Calculated properties

We ran r2SCAN on nickel ditelluride [P6$_3$/mmc] and found that its crystallographic density D$_x$ is 7.15 g/cc, its energy above the lowest-energy combination of other phases is 62 meV per atom, its cohesive energy of the solid is 3.23 eV atom⁻¹ and its DOS at the Fermi level is 0.54 per eV per atom. In the lab, NiTe2 (melonite, P-3m1) shows a density of 7.58 g/cm³ (298 K, X-ray cell volume).
We ran r2SCAN on the WV$_2$(11$\bar{2}$0) surface [P$\bar{3}$m1] and found that its surface formation energy is 2.92 J/m^2.
When Ba$_2$As$_7$Br [P2$_1$/m] is calculated with r2SCAN, the bulk elastic modulus is 26 GPa.
We ran r²SCAN+rVV10 on MgTlLiNaSbSe$_4$ [R3m] and found that its formation energy is -0.94 eV atom⁻¹.
We ran r²SCAN+rVV10 on Rb4MgO3 [P-1] and found that its crystallographic density D$_x$ is 4.26 g/cc, its energy above the lowest-energy combination of other phases is 34 meV per atom and its cohesive energy of the solid is 3.28 eV atom⁻¹.
We ran r2SCAN on the CrIn$_{28}$Mg$_3$N$_{32}$(21$\bar{3}$0) surface [P3m1] (ISPIN = 1) and found that its surface formation energy is 1.47 J/m^2.
When the (3-2-12) surface of Lu6Pt7Cu [R-3] is calculated with r2SCAN, the workfunction is 3.69 eV.
When CuBa$_{10}$B$_5$N$_{12}$ [P4$_2$/mnm] is calculated with r2SCAN, the magnetic moment is 0.00 μB per atom.
We ran r²SCAN+rVV10 on V7CH3Se14 [P3] (remark: the magnetic order is undecided) and found that its largest atom-resolved magnetic moment is 1.43 Bohr magnetons, its μ$_{0M}$ is 0.19 T, its unsigned degree of spin polarisation at E$_F$ is 64 % and its energy by which FM order is favored over the best competing order is 1 meV per magnetic atom.
We ran HSE06 on Al$_4$O$_{11}$As$_2$ [P$\bar{1}$] and found that its calculated lowest direct bandgap is 4.86 eV.
We ran r²SCAN+rVV10 on the Al$_2$Ga$_3$Zn$_3$CdCsTe$_3$Se$_9$(110) surface [P1] and found that its surface formation energy is 0.55 J/m^2.
When the NiSc$_2$Ge$_6$(112) surface [Cmce] (ISPIN = 1) is calculated with r²SCAN+rVV10, the surface formation energy is 1.37 J/m^2.
We ran r2SCAN on W$_{10}$Ti$_3$C$_{13}$ [P6$_3$/mmc] and found that its magnetic moment is 0.00 μB per atom.
We ran r2SCAN on the ZnZr$_2$Si$_2$(001) surface [Pmmn] and found that its surface formation energy is 1.01 J/m^2.
We ran r²SCAN+U+rVV10 on the copper(II) hydrogen sulfate(11$\bar{2}$) surface [P2$_1$/c] and found that its E$_{vac}$ − E$_{VBM}$ is 8.31 eV.
We ran r²SCAN+U on Mo$_7$Ta$_{16}$CrO$_{48}$ [Cm] and found that its magnetic moment is 0.00 μB per atom.